{"compound": "Pd5Au2Te", "space_group": "I4/mmm", "system": "(100) surface, 6.1 Å film", "method": "HSE06", "density of states within about 0.2 eV of the Fermi level [states/eV per atom]": 0.412}
{"compound": "monoclinic BiAt", "space_group": "#12", "system": "As substitutional on Bi (3-fold site), 1-in-12 replacement", "method": "r2SCAN+D4", "substitution energy [eV]": 0.13}